At the LC-ωPBE level, Ta4PbCd3O14 (No. 166) (remark: doubtful: it includes the strain energy of another functional's geometry) shows an energy of mixing from Pb2Ta2O7 and Cd2Ta2O7 in the Fd-3m structure of -21.41 meV/atom.